Calculated properties

Calculations on a ScHfP₂(11-20) slab in R-3m (12.9 Å film) with optPBE-vdW (remark: doubtful: it includes the strain energy of another functional's geometry) yield a specific surface energy of 1.72 J/m^2. With HISS, we obtain for a Bi₃AsS₃(010) slab in P2₁/m (10.3 Å film) (remark: doubtful: it includes the strain energy of another functional's geometry) a specific surface energy of 0.49 J/m^2. With PET-OMAD-S (machine-learned potential), we obtain for a Sc₂Pd₂Ag(100) slab in P4/mbm (3.7 Å film) a specific surface energy of 1.50 J/m^2. Calculations on the (11-20) surface of Eu2H3Br in P-3m1 (4.0 Å film) with DFT-PBEsol yield a specific surface energy of 0.59 J/m^2. Calculations on a TaNiCu(11-20) slab in P-6m2 (10.3 Å film) with DFT-PBEsol yield a specific surface energy of 2.70 J/m^2. Calculations on an Y₄CuIn(010) slab in P2₁/m (3.5 Å film) with r²SCAN+SOC (remark: doubtful: it includes the strain energy of another functional's geometry) yield a specific surface energy of 1.16 J/m^2. Calculations on a WGeAs(010) slab in C2/m (6.5 Å film) with PET-MAD-S 1.6 (machine-learned potential) yield a specific surface energy of 1.73 J/m^2. With DFT-HSE06, we obtain for a Mg₃MoN₃(001) slab in Cmcm (8.9 Å film) (remark: doubtful: it includes the strain energy of another functional's geometry) a specific surface energy of 0.95 J/m^2. With DFT-PBEsol, we obtain for a TiNb₄C₄(001) slab in I4/m (4.4 Å film) a specific surface energy of 2.13 J/m^2. With DFT-PBEsol, we obtain for a Hf₃Zr₂CN₄(110) slab in I4mm (9.1 Å film) a specific surface energy of 1.66 J/m^2. With rVV10, we obtain for the (100) surface of BaCuSi in P4/nmm (8.3 Å film) (remark: doubtful: it includes the strain energy of another functional's geometry) a specific surface energy of 0.77 J/m^2. Calculations on a PbFCl-type BaFI(100) slab (6.9 Å film) with DFT-PBEsol yield a specific surface energy of 0.39 J/m^2.